First-principles data

r2SCAN gives oxygen vacancy in amorphous In–Ga–Zn–O (In:Ga:Zn = 2:1:3) (162-atom supercell, sample 1) (remark: a learned potential made the glass; not checked against measurements) a mean O-site energy relative to the most stable form identified, over all O sites, +2 charge state, local relaxations only of 1.89 eV and a standard deviation of the energy among all O sites at charge state +2 after local relaxation only of 0.72 eV.
r2SCAN gives hydrogen interstitial (H_i) in amorphous In-Ga oxide with In:Ga = 1:2 (180-atom supercell, sample 4) (remark: a learned potential made the glass; not checked against measurements) a site-averaged energy over all O sites above the lowest-energy form found, q = +1 of 1.03 eV and a σE over all O sites, q = +1 of 0.37 eV.
r2SCAN predicts that H interstitial in 1:4:1 (In:Ga:Zn) amorphous In-Ga-Zn oxide (174-atom supercell, sample 7) (remark: a learned potential made the glass; not checked against measurements) has a site-averaged energy over all O sites above the lowest-energy form found, q = +1 of 0.86 eV and a σE over all O sites, q = +1 of 0.35 eV.
r2SCAN gives O vacancy in a-InGaZnO4 (quench rate 270 K/ps) (168-atom supercell, sample 6) (remark: a learned potential made the glass; not checked against measurements) a mean O-site energy relative to the most stable form identified, over all O sites, +2 charge state, local relaxations only of 1.55 eV and a standard deviation of the energy among all O sites at charge state +2 after local relaxation only of 0.71 eV.
r2SCAN gives hydrogen interstitial (H_i) in amorphous Ga-Zn oxide with Ga:Zn = 1:2 (156-atom supercell, sample 1) (remark: a learned potential made the glass; not checked against measurements) a site-averaged energy over all O sites above the lowest-energy form found, q = +1 of 0.66 eV and a σE over all O sites, q = +1 of 0.37 eV.
r2SCAN gives oxygen vacancy (V_O) in amorphous indium zinc oxide with In:Zn = 1:1 (162-atom supercell, sample 5) (remark: a learned potential made the glass; not checked against measurements) a mean O-site energy relative to the most stable form identified, over all O sites, +2 charge state, local relaxations only of 1.32 eV and a standard deviation of the energy among all O sites at charge state +2 after local relaxation only of 0.51 eV.